| crystal | case | method | remark | substitution energy (C taken from gaseous CH4 minus 2 H2, Rh returned to solid Rh) [eV] | segregation energy (from the like site 3.7 Å deep, negative if this site is favored) [eV] |
|---|---|---|---|---|---|
| C-doped Rh(100) (one substitutional C in the topmost layer) | C shifts off the site during geometry optimization | rev-vdW-DF2 | this method missed its lab check on pure metals | 1.60 | -1.97 |